Calculated properties

Within PET-OMAD-S (machine-learned potential), PtCu₄Ag (space group No. 12) is found to have a mean atomic volume of 12.9 Å^3/atom. Within r2SCAN+D3(BJ), C substituting for O (site 1 of 3) in Ta2O5 (space group Cmmm) (1 in 20) is found to have a net spin magnetisation per cell of 2 μ_B and a highest spin magnetic moment among all atomic sites of 1.089 μ_B. Within rVV10, NbMo₃Se₄Te₄ (space group No. 156) is found to have a K0 of 44 GPa. A 2D sheet of ScSeCl (space group No. 59) (layer number N = 1) was studied in HISS, where its calculated Eg equals 2.84 eV. Within PBEsol, Ga2Al3P4As (space group Imm2) is found to have a hole effective mass (harmonic mean over directions) of 0.266 m₀, a GH of 46.87 GPa, a VRH Young's modulus of 118.3 GPa, a ν_VRH of 0.262 and an empirical Vickers hardness estimate of 7.077 GPa. A (110)-oriented slab of Sr₄RhAg₂ (roughly 13 angstroms thick, using the ordered phase's crystallographic axes) was studied in OFR2, where its DOS within ~0.2 eV of EF equals 0.666 states/eV per atom. Within r2SCAN+D3(BJ)-ATM, Hf₈C₄N (space group No. 166) is found to have a DOS within ~0.4 eV of EF of 0.338 states/eV per atom. Within GAM, the neutral Si_Cu defect in BaCu₂Si (space group No. 166) (relative to the pure elements, supercell of 32 atoms) (remark: doubtful: it includes the strain energy of another functional's geometry) is found to have an energy of formation of -0.03 eV. the (110) CoNi₃Cu₂ surface (space group No. 99) (film 7.0 angstroms in thickness) was studied in r2SCAN (remark: doubtful), where its spin polarization around the Fermi energy equals -70.60 %. Within HSE12s, the (112̄0) FrLuSe₂ surface (space group No. 166) (film 10.3 angstroms in thickness) is found to have an ionisation energy of 4.41 eV. Within PBEsol, a (100)-oriented slab of ruthenium diboride (ca. 10 Å thick, outermost ruthenium exchanged for iron) is found to have a work function Φ of 5.10 eV. A 2D sheet of CoPtSe₄ (space group No. 10) (layer number N = 1) was studied in LDA, where its work function Φ equals 5.69 eV. A neutral Pb interstitial in Ba3Ti2PbO9 (space group P-3m1) (30-atom cell, from the pure elements) was studied in vdW-DF-cx (remark: doubtful: it includes the strain energy of another functional's geometry), where its energy of formation equals 6.30 eV. the (110) Ir₂PtNiAl₄ surface (space group No. 99) (film 10.4 angstroms in thickness) was studied in PBEsol, where its surface energy γ equals 1.89 J m-2. Within r2SCAN+D3(BJ), the In_Si defect in silicon disulfide (space group No. 14) (6.25% In substitution) is found to have a net spin magnetisation per cell of 1 μ_B and a highest spin magnetic moment among all atomic sites of 0.173 μ_B. Within AM05, a neutral Au-on-Na antisite in NaAu3ZrTe4 (space group P-43m) (36-atom cell, from the pure elements) (remark: doubtful: it includes the strain energy of another functional's geometry) is found to have an energy of formation of 1.97 eV.